rVV10 gives a 2D form of InAlSe₃ (space group R3m) (1 monolayer) a formation energy from the elements of -0.57 eV per atom.
PBEsol predicts that the (101) facet of NiBi₄ (space group P4/nbm) (9.0 Å thick film) (remark: doubtful) has a DOS within ~0.2 eV of E_F of 0.500 states/eV per atom.
HSE06 predicts that CsBiSTe (space group R3m) (remark: doubtful) has a directionally averaged hole effective mass (harmonic mean) of 0.656 m_0.
r2SCAN gives the (010) facet of Co₅CuAl₆ (space group Cmmm) (6.1 Å thick film) (remark: doubtful) a DOS within ~0.2 eV of E_F of 0.519 states/eV per atom.
mBEEF gives Ta substituting for Te in TeO3 (space group P6322) (1 in 12) a cell spin magnetic moment of 0.999 Bohr magnetons and a max. atomic spin moment m_s of 0.087 Bohr magnetons.
LDA predicts that a Vac_V× center in PdV₂S₂Se₄ (space group C2/m) (27-atom supercell) has a DOS within ~0.4 eV of E_F of 0.338 states/eV per atom.
MS1 gives a Se_O center (3-fold site) in K₂Li₂RhO₄ (space group C2/m) (1/16 substitution) (remark: doubtful: it includes the strain energy of another functional's geometry) a substitution energy of 2.83 eV.
r2SCAN predicts that a V_Ni× center (14-fold site) in Co₅Ni₂Ge₄ (space group P3m1) (33-atom supercell) has an average outward relaxation of the first-neighbor shell around the defect of -0.014 Å and a max. displacement of host atoms of 0.102 Å.
PBEsol predicts that a Mg_Na center in NaLa₂RuO₆ (space group P2₁/c) (1/4 substitution) (remark: not the ground state) has a substitution energy of -2.11 eV.
r2SCAN predicts that a Mg_Zn center (site 2 of 3) in Y₂AgZn₄Al₃ (space group C222) (1/12 substitution) (remark: doubtful) has a DOS within ~0.4 eV of E_F of 0.359 states/eV per atom.
r2SCAN predicts that a Hf_Zn× center (site 1 of 3) in Hf₄AuZn₃ (space group Pmm2) (32-atom supercell) has a DOS within ~0.4 eV of E_F of 0.809 states/eV per atom.
MS2 predicts that Sb₄SiSe₂S₆ (space group R3m) has a strong-absorption onset (α = 10 μm⁻¹) of 1.882 eV, a reflectance R at λ = 589 nm of 35.82 %, a refractive index n (λ = 589 nm) of 3.904, an Im(ñ) at 589 nm of 0.533, a refractive index n (λ = 193 nm) of 1.235 and an Im(ñ) at 193 nm of 1.840.